First-principles data

When AuPt₄La₂Sb₃ (space group No. 115) is calculated with DFT-r2SCAN, the CIELAB lightness is 75, the colour parameter a* is -1, the yellowness (b*) is 3 and the CIE 1976 a,b chroma is 3.
When AuPtPdHf (space group No. 119) is calculated with DFT-r2SCAN, the CIELAB lightness is 76, the colour parameter a* is 5, the yellowness (b*) is -1 and the CIE 1976 a,b chroma is 5.
We ran DFT-r2SCAN on Al₅PtCe (space group No. 123) and found that its CIELAB lightness is 78, its colour parameter a* is 3, its yellowness (b*) is 4 and its CIE 1976 a,b chroma is 5.
We ran DFT-r2SCAN on ZrRhIrAl (space group F-43m) and found that its CIELAB lightness is 71, its colour parameter a* is 10, its yellowness (b*) is 7 and its CIE 1976 a,b chroma is 12.
We ran DFT-r2SCAN on Pt₃PdLa₂Si₄ (space group No. 115) and found that its CIELAB lightness is 72, its colour parameter a* is 2, its yellowness (b*) is 5 and its CIE 1976 a,b chroma is 5.
We ran DFT-r2SCAN on Ni (space group No. 194) and found that its CIELAB lightness is 87, its colour parameter a* is 2, its yellowness (b*) is -1 and its CIE 1976 a,b chroma is 2.
We ran DFT-r2SCAN on Sr₂SbO₂Se₂ (space group No. 12) and found that its CIELAB lightness is 58, its colour parameter a* is -4, its yellowness (b*) is 3 and its CIE 1976 a,b chroma is 5.
We ran DFT-r2SCAN on ReN₂ (space group No. 14) and found that its CIELAB lightness is 74, its colour parameter a* is -2, its yellowness (b*) is -1 and its CIE 1976 a,b chroma is 2.
When Pd₈GeBi₂ (space group No. 71) is calculated with DFT-r2SCAN, the CIELAB lightness is 79, the colour parameter a* is -1, the yellowness (b*) is 8 and the CIE 1976 a,b chroma is 8.
When YNi2GaSi (space group P4/nmm) is calculated with DFT-r2SCAN, the CIELAB lightness is 77, the colour parameter a* is 1, the yellowness (b*) is 7 and the CIE 1976 a,b chroma is 7.
We ran DFT-r2SCAN on CuIr₄Sc₅ (space group No. 123) and found that its CIELAB lightness is 77, its colour parameter a* is 6, its yellowness (b*) is 21 and its CIE 1976 a,b chroma is 22.
When ZrYBa₂O₆ (space group No. 225) is calculated with DFT-r2SCAN, the CIELAB lightness is 33, the colour parameter a* is 1, the yellowness (b*) is -5 and the CIE 1976 a,b chroma is 5.
We ran DFT-r2SCAN on Pd₂VNb (space group No. 123) and found that its CIELAB lightness is 82, its colour parameter a* is -1, its yellowness (b*) is 6 and its CIE 1976 a,b chroma is 7.
When GaZnY₂ (space group No. 123) is calculated with DFT-r2SCAN, the CIELAB lightness is 80, the colour parameter a* is 0.00, the yellowness (b*) is -1 and the CIE 1976 a,b chroma is 1.
When BaAgGa2Al (space group I-4m2) is calculated with DFT-r2SCAN, the CIELAB lightness is 79, the colour parameter a* is -3, the yellowness (b*) is 0.00 and the CIE 1976 a,b chroma is 3.
We ran DFT-r2SCAN on Ga₄MgY (space group No. 71) and found that its CIELAB lightness is 83, its colour parameter a* is 0.00, its yellowness (b*) is 0.00 and its CIE 1976 a,b chroma is 0.00.